First-principles data

Calculations on a neutral Se_i center in triclinic SnLa6P2Se3 (P-1, triclinic) (36-atom cell, from the pure elements) with GGA-PBEsol (remark: doubtful: this method may have relaxed the cell to another structure than the given one) yield a formation energy of -0.07 eV.
Calculations on a neutral V_Ni center (site 1 of 5) in orthorhombic Ni10ScLa (Pmmm, orthorhombic) (24-atom cell, from the pure elements) with r2SCAN+rVV10 (remark: doubtful: it includes the strain energy of another functional's geometry) yield a formation energy of 1.84 eV.
Calculations on a neutral Ga_Au center in tetragonal Ga2Au2Ba (I4/mmm, tetragonal) (25-atom cell, from the pure elements) with GGA-PBEsol yield a formation energy of 0.06 eV.
With GGA-PBEsol, we obtain for a neutral V_Ga center in trigonal Ga2Fe6B (P31m, trigonal) (27-atom cell, from the pure elements) a formation energy of 2.45 eV.
Calculations on a neutral V_O center (site 4 of 4) in monoclinic Ga4BaO7 (C2/c, monoclinic) (24-atom cell, from the pure elements) with MACE-MPA-0 (machine-learned potential) yield a formation energy of 4.85 eV.
With GGA-PBEsol, we obtain for a neutral S_Ge center in triclinic Y6Ge2Se3S (P-1, triclinic) (36-atom cell, from the pure elements) a formation energy of -2.24 eV.
Calculations on a neutral V_Y center in tetragonal Pd6FeY (P4/mmm, tetragonal) (32-atom cell, from the pure elements) with r2SCAN+rVV10 yield a formation energy of 5.22 eV.
Calculations on a neutral Mn_Bi center in trigonal Bi2Mn2Ca (P-3m1, trigonal) (30-atom cell, from the pure elements) with GGA-PBEsol (remark: doubtful) yield a formation energy of 3.05 eV.
With SevenNet-0 (machine-learned potential), we obtain for a neutral Sc_Y center (site 1 of 3) in rhombohedral Sc3Y5Sb8 (R-3m, rhombohedral) (32-atom cell, from the pure elements) a formation energy of 0.26 eV.
With r2SCAN+rVV10, we obtain for a neutral Hf interstitial in Hf5Ga2N3 (R-3m) (40-atom cell, from the pure elements) (remark: doubtful: it includes the strain energy of another functional's geometry) a formation energy of 2.07 eV.
Calculations on a neutral V_Se center in rhombohedral Bi2PtSe (R-3m, rhombohedral) (28-atom cell, from the pure elements) with PET-OMat-S (machine-learned potential) yield a formation energy of 0.71 eV.
Calculations on a neutral Ti vacancy in TiMnPd6 (P4/mmm) (32-atom cell, from the pure elements) with GGA-PBEsol yield a formation energy of 4.29 eV.